DFT results

Calculations on silicon at the germanium position in LaYGeSe in R3m, No. 160 (1 out of 7) with DFT-HSE06 (remark: doubtful: it includes the strain energy of another functional's geometry) yield a substitution energy of 0.42 eV.

Calculations on C substituting for N (next to 1 Ga and 3 In) in InGaNAs in Cm (1 in 8) with DFT-HSE06 (remark: doubtful: it includes the strain energy of another functional's geometry) yield a substitution energy of 1.87 eV.

With DFT-PBEsol, we obtain for silicon at the aluminum position (12-fold site) in Pd5Al6 in C2/m, No. 12 (1 out of 30) a substitution energy of 0.78 eV.

With mBEEF, we obtain for cadmium at the indium position (site 3 of 3) in Sr2AuIn3 in Cm, No. 8 (1 out of 12) (remark: doubtful: it includes the strain energy of another functional's geometry) a substitution energy of 0.28 eV.

Calculations on Hf substituting for V in CoVO4 in C2/m (1 in 6) with DFT-PBEsol yield a substitution energy of -1.01 eV.

Calculations on S substituting for Br in Fr2LaAgBr6 in Fm-3m (1 in 18) with DFT-r2SCAN yield a substitution energy of 2.60 eV.

With DFT-r2SCAN, we obtain for tin at the gallium position (next to 3 As and 1 P) in Ga8PAs7 in I-42m, No. 121 (1 out of 16) (remark: doubtful) a substitution energy of 1.72 eV.

Calculations on zinc at the palladium position (next to 7 Mg, 6 Pd and 1 Sn) in Mg5Pd6Sn in P2/m, No. 10 (1 out of 12) with SevenNet-0 (machine-learned potential) (remark: doubtful) yield a substitution energy of 1.06 eV.

With DFT-PBEsol, we obtain for lead at the phosphorus position in Mg2PN3 in Cmc2_1, No. 36 (1 out of 8) a substitution energy of 7.88 eV.

With PET-OMat-S (machine-learned potential), we obtain for germanium at the bismuth position in Ba2SrNBi in P2/m, No. 10 (1 out of 6) a substitution energy of 1.59 eV.

Calculations on silver at the copper position in tetragonal SrCuO2 (1 out of 8) with DFT-r2SCAN yield a substitution energy of 1.13 eV.

Calculations on nickel at the cobalt position (next to 6 Co, 1 Mg and 7 Ti) in MgTi3Co4 in R-3m, No. 166 (1 out of 16) with DFT-PBEsol yield a substitution energy of 0.11 eV.